Simulation summary

We ran r²SCAN on La₄AgAuSi₄ in Cm and found that its average bond length from Ag to its 3 closest atoms is 2.578 Å and its average bond length from Au to its 3 closest atoms is 2.558 Å.